pre-reactive complex for the protonolysis reaction IrCl(CO)3 + HCOOH → Ir(HCOO)(CO)3 + HCl in the gas phase, singlet state; ωB97X-D3(BJ); interatomic distance R(Ir-Cl) for the bond cleaved during the reaction 2.35 Å; Mayer bond order for the iridium–chlorine bond that undergoes cleavage in the reaction 0.66; interatomic distance R(H-O) for the bond cleaved during the reaction 0.99 Å; Mayer bond order for the hydrogen–oxygen bond that undergoes cleavage in the reaction 0.90; iridium–oxygen distance for the bond that the reaction forms 3.38 Å; Mayer bond index of the Ir-O bond that the reaction creates 0.03
gaseous IrCl(CO)2, name: dicarbonylchloroiridium; ωB97X-D3(BJ); Ir-Cl internuclear distance 2.232 Å; Ir–C distance (center to ligand) 1.824 Å; C–Ir–C angle 83 °; bond angle ∠(C–Ir–Cl) 138 °
gaseous IrCl(CO)⁻, doublet, anion of: carbonylchloroiridium; ωB97X-D3(BJ); Ir-Cl internuclear distance 2.342 Å; Ir-C internuclear distance 1.791 Å; bond angle ∠(C–Ir–Cl) 180 °
the gas-phase ligand exchange Ir(EtCp)(chd) + AlCl3 → Ir(chd)Cl + Al(EtCp)Cl2, chd: 1,3-cyclohexadiene; ωB97X-D3(BJ); new Ir–Cl bond length in the first product 2.24 Å; Ir–Cl Mayer bond order in the first product (new bond) 0.96; Hirshfeld stockholder charge on the first product's iridium atom 0.15 e; Al-C bond length in the second product (bond formed by the reaction) 2.18 Å; Mayer bond order of the new Al-C bond in the second product 2.16; Hirshfeld charge of the aluminum atom in the second product 0.45 e